Simulation summary

Crystal  Symmetry  System  Functional  Remark  Result
reaction of Al(CH₃)₂Cl with CH₃SH to form Al(CH₃S)(CH₃)₂ and HCl in the gas phase  -  -  ωB97X-D3(BJ)  -  Al-Cl distance (reacting bond in the first reactant) 2.11 Å; Al-Cl Mayer bond order (reacting bond in the first reactant) 1.14; Hirshfeld charge on the Al in the first reactant 0.58 e; H-S distance (reacting bond in the second reactant) 1.34 Å; H-S Mayer bond order (reacting bond in the second reactant) 0.98
the gas-phase protolysis MoCl4 + PH3 → Mo(PH2)Cl3 + HCl  -  -  transition-state theory with Eckart tunneling on r2SCAN-D4//ωB97X-D3(BJ)  the same calculation in ωB97M-V missed its lab check on rates  log10 of the rate constant in cm³ molecule⁻¹ s⁻¹ (100 °C, high-pressure limit) -23.7; log10 of the rate constant in cm³ molecule⁻¹ s⁻¹ (200 °C, high-pressure limit) -21.4; log10 of the rate constant in cm³ molecule⁻¹ s⁻¹ (300 °C, high-pressure limit) -19.9; log10 of the rate constant in cm³ molecule⁻¹ s⁻¹ (400 °C, high-pressure limit) -18.8
amorphous oxide with a metal composition of In:Ga:Zn = 4:1:1  -  O atom (bonded to 4 In at 2.07 to 2.41 Å), quenched, defect-free, sample ID 7  r2SCAN  such values missed their lab check; a learned potential made the glass  quadrupole coupling C_Q of ¹⁷O 2.50 MHz; field-gradient asymmetry η 0.56
N on O's site near the interface of amorphous Al2O3 on β-Ga2O3(-201)  -  5.9 Å from interface 1 on the β-Ga₂O₃ side  r2SCAN  one site in one model; the same calculation in HSE06 missed its lab check  transition level above valence band of β-Ga2O3 (0/-1) 0.91 eV
clean Au(111)  -  ordered monolayer of the alkyne C14H26 (R-C≡CH → RCC* + ½ H2, R = dodecyl), molecular coverage 5.49 nm⁻², 2 per periodic cell  r2SCAN+rVV10 on rev-vdW-DF2 geometries  this kind of calculation missed its lab check; such changes were mostly too negative; without the herringbone reconstruction  change in work function on coating -2.23 eV
cubic Y2O3  Ia-3  N on O's site, charge +2, C1 symmetry, local vibrational mode: the only one, mainly a stretch of O-N  r2SCAN  its lab check passed, but had no case like this  isotope shift of the harmonic wavenumber (¹⁵N in place of ¹⁴N at the defect's N) -18.6 cm-1; isotope shift of the harmonic wavenumber (¹⁸O in place of ¹⁶O at an O 1.39 Å from the defect's N) -25.5 cm-1
amorphous Ga-Zn oxide (Ga:Zn = 5:1)  -  Ga atom (bonded to 5 O; 3.93 Å from the defect) at an O vacancy (charge +2; the missing O was bonded to 2 Ga and 1 Zn; nearest metals Ga at 2.0 Å, Ga at 2.1 Å, Zn at 2.5 Å, Ga at 3.6 Å and Zn at 3.7 Å)  HSE06 on r2SCAN geometries  such values missed their lab check; a learned potential made the glass  quadrupole coupling C_Q of ⁷¹Ga 14.2 MHz
wurtzite GaN co-doped with Zn (8.33% of cation sites) and Zr (8.33% of cation sites)  -  biaxially strained (-2%) (0001) film, single Ga₄₀Zn₄Zr₄N₄₈ SQS, coherent polarization reversal through the layered hexagonal phase  HSE06 on r2SCAN+rVV10 geometries  -  theoretical band gap (at the transition state) 2.8 eV
HfN  Fm-3m  unsupported (100) film with a thickness of 0.9 nm, made, 4-atomic-layer-thick film  RPBE on rescaled r2SCAN geometries  not checked against measurements  excess energy over the bulk crystal (0 K) 0.218 eV/atom; excess energy per nominal surface area (0 K) 1.35 J/m²
amorphous HfO2 on amorphous InGa3Zn2O8  -  O atom (bonded to 1 Ga at 1.86 Å, 1 Hf at 2.08 Å and 1 In at 2.12 Å; 2.1 Å from the defect's centre; 1.8 Å into the amorphous InGa3Zn2O8 from the interface) at a Ga vacancy with added 3 H (charge +3; spin moment 1 μB; 2.4 Å into the amorphous InGa3Zn2O8 from the interface) in a stack  HSE06 ΔSCF  atoms' shifts narrowly missed their lab check; one small model of the interface; the mean of any spin-split line; includes a wider rearrangement of the stack; an unsure alignment; atoms move off their sites  core-level O 1s binding-energy shift (relative to the same atom without the defect) 0.74 eV
amorphous oxide with a metal composition of In:Ga:Zn = 1:1:2  -  O atom (bonded to 1 In, 1 Ga and 1 Zn; 2.88 Å from the defect) at two interstitial H from a split H2 (charge 0; as one H on metal and a hydroxyl; the metals nearest to either H are Zn at 1.6 Å, Zn at 2.5 Å, In at 2.6 Å, In at 2.6 Å and In at 2.8 Å)  HSE06 on r2SCAN geometries  such values missed their lab check; a learned potential made the glass  quadrupole coupling C_Q of ¹⁷O 5.97 MHz
sphalerite ZnTe  -  arsenic on the zinc site, defect charge +1, carrier-phonon scattering not included  r2SCAN + T-matrix and Boltzmann transport  this method missed its lab check on dopants that give free carriers; the defect's scattering is probably a little low  threshold defect concentration (lowering the lattice thermal conductivity at 300 K by 10%) 4.8e+18 cm⁻³; threshold defect concentration (lowering the lattice thermal conductivity at 300 K by 50%) 9.3e+19 cm⁻³
MoSi₂  I4/mmm  neutral vacancy on the molybdenum sublattice, with pure molybdenum as the reservoir for the removed atom  PBEsol on rescaled r2SCAN geometries  not checked against measurements; vacancy energies converge slowly with the cell's size in this crystal  formation energy 3.9 eV
aqueous SiH(SiH₃)F-H + HF₂⁻ reaction (Si-H cleavage, Si cluster model)  -  associative pathway, 3 additional explicit waters, etchant concentration 1 mol/L  ωB97M-V/SMD//B3LYP-D4  this method missed its lab check  electronic energy of the reactant complex relative to the separated reactants -28.9 kJ/mol; electronic energy of the intermediate relative to the separated reactants (adduct) -53.3 kJ/mol; electronic energy of the second transition state relative to the separated reactants (Si-O forms, Si-H breaks and H transfer) 8.2 kJ/mol; electronic energy of the product complex relative to the separated reactants -131.0 kJ/mol
amorphous SiO₂ surface with 4.1 OH groups per nm²  -  band of the O-H stretch of hydrogen-bonded OH bonded to Hf and Si (one mode per cell) at the reacting site before the step O-H* + O-HfI3* → (O)2HfI2* + HI (earlier: HfI4 binds at O-H and loses I as HI), lateral cell size 1.5 nm²  PBEsol  one small patch, and a learned potential made the glass  mean length of the stretching bonds 0.996 Å
wurtzite Al₀.₇₅Sc₀.₂₅N with substitutional Hf (2.08% of cations) and substitutional C (2.08% of anions)  -  0 GPa, one Al₃₅Sc₁₂HfCN₄₇ quasirandom supercell, spatially uniform +P to −P switching through P6_3/mmc  r2SCAN  not checked against measurements  switching barrier 119.1 meV per formula unit; energy of the reversed state relative to the start, with the dopants left in place 2.5 meV per formula unit; spontaneous polarization (half the charge switched along c) 114.4 μC/cm²
a parallel bilayer of MoSi2N4 sliding from AbBcBbA BcCaCcB to AbBcBbA CaAbAaC stacking  -  under a vertical pressure of 1 GPa, sites lettered from the bottom, anions in capitals  optB86b-vdW  not checked against measurements  lattice constant (fixed at the lone layer's) 2.903 Å; change in the electrostatic potential step (vacuum above minus below) -340.5 mV; switchable 2D polarization (half the magnitude of the change in the vertical dipole per area) 1.507 pC/m; peak interlayer shear stress 620 MPa; 2D elastic constant C11 of one layer 539.1 N/m; 2D elastic constant C12 of one layer 155.6 N/m
reaction of Al(CH₃)₂Cl with CH₃CH₂OH to form Al(CH₃CH₂O)(CH₃)Cl and CH₄ in the gas phase  -  -  transition-state theory with Eckart tunneling on ωB97M-V//ωB97X-D3(BJ)  this method missed its lab check on rates; overstated, as the saddle lies below the reactants  log10 of the reaction probability per collision (100 °C, high-pressure limit) -2.8; log10 of the reaction probability per collision (200 °C, high-pressure limit) -3.4; log10 of the reaction probability per collision (300 °C, high-pressure limit) -3.8; log10 of the reaction probability per collision (400 °C, high-pressure limit) -4.1
(0001) surface of AlN with three fluorine atoms for every four outermost aluminum atoms  -  Al atom (bonded to 2 C and Cl, and to F of the surface) of intact adsorbed AlMe2Cl, θ = 1.00 nm⁻²  PBEsol ΔSCF on r2SCAN+rVV10 geometries  its lab check passed, but had no case like this; the slab has an unscreened polarization field; the slab's own field lowers the top's lines by roughly 0.55 eV against the substrate's; its calibration, in a metal, may not carry over; at best metastable, as a reacted form is lower; a bond of the surface opens  core-level Al 2p3/2 binding energy (from the vacuum level of the adsorbate-free surface, calibrated to one measured line) 80.97 eV
interstitial O near the monoclinic HfO₂(001)/amorphous SiO₂ interface  -  2.2 Å into the monoclinic HfO2 from interface 1, bonded to 2 Hf + 1 O at charge +2, bonded to 2 Hf + 1 Si at charge -2  r2SCAN  one site in one model; the defect moves or rebonds away from this site; not converged with the cell's size; its depth differs with its charge; the same calculation in HSE06 missed its lab check  transition level above valence band of monoclinic HfO2 (0/-2) 1.19 eV
TaC  Fm-3m  [111] tensile deformation with full transverse and shear relaxation  PBEsol  past the first instability in r2SCAN  true tensile stress (at 12.5% tensile strain) 51.3 GPa; true tensile stress (at 15% tensile strain) 59.3 GPa; true tensile stress (at 17.5% tensile strain) 66.2 GPa; true tensile stress (at 20% tensile strain) 72.3 GPa; true tensile stress (at 22.5% tensile strain) 77.5 GPa; true tensile stress (at 25% tensile strain) 81.4 GPa
amorphous oxide with a metal composition of In:Ga:Zn = 2:1:2  -  In atom (neighbours O at 2.07, 2.08, 2.15, 2.20 and 2.21 Å; nearest metal Zn at 2.97 Å; 7.35 Å from the defect) at an O vacancy holding one H (charge 0; as H on metal; the missing O was bonded to 2 Ga and 1 Zn; nearest metals Ga at 1.7 Å, Zn at 1.9 Å, Ga at 2.3 Å, Zn at 3.0 Å and In at 3.4 Å)  HSE06 on r2SCAN geometries  a learned potential made the glass; it may ionize in a larger cell; this form is never the stable one in HSE06  net s spin on the atom (in its PAW sphere) 0.002 electrons; net p spin on the atom (in its PAW sphere) 0.000 electrons; net d spin on the atom (in its PAW sphere) 0.000 electrons
H transport along the Σ7 symmetric tilt grain boundary of fcc Ir (boundary plane (321), tilt axis [-111])  -  -  RPBE  the same calculation in r2SCAN missed its lab check  activation energy including any defect formation (along [-111]) 0.21 eV; activation energy including any defect formation (along [1-45]) 0.38 eV; activation energy in the easiest direction minus the bulk's -0.10 eV; activation energy in the easiest direction minus the bulk's, plus the segregation energy -0.78 eV
HO₂⁻-mediated cleavage of the Si-N bond of the silicon nitride cluster model Si(NH₂)(OH)₂-NHSiH₃ in water, the O-O bond of HO₂⁻ staying intact  -  3 extra explicit H2O, [etchant] = 1 M, associative alternative to the lowest pathway found  LC-ωPBE-D3(BJ)/SMD//B3LYP-D4  this method missed its lab check; ωB97M-V's Si-N barriers are far below those from measured etch rates  Gibbs energy barrier at 25 °C (largest rise from the reactants or any minimum reached first) 53.9 kJ/mol
amorphous oxide with a metal composition of In:Ga:Zn = 1:1:4  -  Zn atom (bonded to 4 O; 3.01 Å from the defect) at interstitial H (charge -1; as H on metal; nearest metals Zn at 1.6 Å, Zn at 1.7 Å, In at 2.9 Å, In at 2.9 Å and Zn at 3.0 Å)  r2SCAN  such values missed their lab check; a learned potential made the glass; usually not the lowest form at this charge  quadrupole coupling C_Q of ⁶⁷Zn 15.1 MHz; field-gradient asymmetry η 0.60
reaction Ru(Me-amd)2* + O* → Ru(CH3NC(CH3)NCH2)(Me-amd)* + OH* on Ru(10-15)  -  Me-amd: N,N'-dimethylacetamidinate  optB88-vdW//rev-vdW-DF2  the same calculation in rev-vdW-DF2 missed its lab check; the barrier may be far too high, as the path may not begin at the reactant's lowest pose  activation barrier from the separately adsorbed reactants 1.79 eV
threefold-coordinated Ge atom with one dangling bond and three Ge neighbours, near the interface between HfO₂ and Ge(001)  -  0.7 Å into the Ge from interface 2, the lower (001) face of Ge against HfO2, total charge 0, reaction: Ge-H + HF → Ge-F + H2  RPBE  one path at one site in one model; an end point may not be fully relaxed; more than one step, with one saddle converged; the path dips below its start; HSE06 and r2SCAN have different tops; not checked against measurements  forward barrier 1.51 eV
a shorted capacitor of polar (Pca21) HfO2 (001) between N-ended NbN(111) electrodes  -  8 cation planes thick, rock-salt NbN strained to fit the film, abrupt single-domain model, polarization counted from cubic fluorite  TASK on r2SCAN+rVV10 geometries  the same calculation in r2SCAN+rVV10 missed its lab check; an electrode reconstructed; includes any change in the interface's bonding  change in the electron barrier on polarization switching (pointing away from the electrode minus toward it) -1.59 eV
reaction of GeH₄ with HN(CH₃)₂ to form GeH₃N(CH₃)₂ and H₂ in the gas phase  -  -  ωB97X-D3(BJ)  -  Ge-N distance (new bond in the first product) 1.84 Å; Ge-N Mayer bond order (new bond in the first product) 1.00; Hirshfeld charge on the Ge in the first product 0.33 e; H-H distance (new bond in the second product) 0.76 Å; H-H Mayer bond order (new bond in the second product) 1.00
diffusion of the pair of substitutional Cl and a vacancy on Ti sites along the (131) twin boundary in C54 TiSi2  -  a < b < c  PBEsol  not checked against measurements; may depend on the cell's width; the defect's lowest form includes an antisite, and might come apart  segregation energy from the same defect in bulk TiSi2 (negative if bound) -1.92 eV
the reaction ScCp2Cl* → Sc(cyclo[CCHCHCHCH])CpCl* + H* on Al/Sc-terminated Al3Sc(111) precovered with 2.5 (Cp) per nm²  -  2.03 nm² cell  r2SCAN+rVV10//rev-vdW-DF2  the same calculation in rev-vdW-DF2 missed its lab check on clean surfaces' barriers; the surface itself rearranges; any barrier to entering the layer is left out  energy of the transition state relative to the gas-phase reactant 0.19 eV
Si(100)-(2×1), with one F on each dimer atom  -  etch step (*Si)2(*SiF)SiF → the surface without it + SiF2(g) (SiF2 leaving, with its neighbour's F; doped with P; P in place of a subsurface Si, two bonds from the site), 1.18 nm² cell  HSE06-D3(BJ)//r2SCAN+rVV10  not checked against measurements; a state is metallic, and so sensitive to the k-mesh; for the first to leave a perfect terrace; for very heavy doping, and the dopant's effect is uncertain by about 0.1 eV; its electronic state is in doubt  reaction energy (to the adsorbed products, before desorption) 3.97 eV